DFT results

Q: What does WC give for tetragonal Al2Cu (P4/mmm)?
A: The density of states within about 0.2 eV of the Fermi level is 0.288 states/eV per atom and the mean Fermi velocity is 10.85 10⁵ m/s.

Q: What does GGA-PBEsol give for orthorhombic IrPt2NiAl4 (Pmm2)?
A: The density of states within about 0.2 eV of the Fermi level is 0.336 states/eV per atom.

Q: What does GGA-PBEsol give for hexagonal zirconium ruthenium phosphide (ZrRuP) (P-62m) (constrained to the TiRuP lattice)?
A: The density of states within about 0.2 eV of the Fermi level is 0.592 states/eV per atom.

Task: estimate the r²SCAN+rVV10 result for orthorhombic SrCuOSe (Cmcm) (constrained to the SrCuOS lattice).
Answer: density of states within about 0.2 eV of the Fermi level 0.245 states/eV per atom

Q: What does r²SCAN give for rhombohedral Ni2BiBr (R-3m) (pressurized to 2 GPa)?
A: The density of states within about 0.2 eV of the Fermi level is 0.609 states/eV per atom and the mean Fermi velocity is 3.814 10⁵ m/s.

Q: What does GGA-PBEsol give for a sheet of VS2 (on the lattice of SnS2)?
A: The density of states within about 0.2 eV of the Fermi level is 1.235 states/eV per atom, the spin polarisation near the Fermi level is 97.08 % and the largest spin moment on one atom is 1.205 μB.

Task: estimate the GGA-PBE result for B1 titanium monocarbide (under uniaxial strain of -2% in the [001] direction).
Answer: density of states within about 0.2 eV of the Fermi level 0.150 states/eV per atom, energy relative to the unstrained cell 6.396 meV/atom and uniaxial stress, positive in tension -10.30 GPa

Q: What does LDA give for hexagonal Pt4GeV (P-6m2) (+2.4% (0001) biaxial strain)?
A: The density of states within about 0.2 eV of the Fermi level is 0.928 states/eV per atom, the spin polarisation near the Fermi level is 27.11 % and the largest spin moment on one atom is 0.980 μB.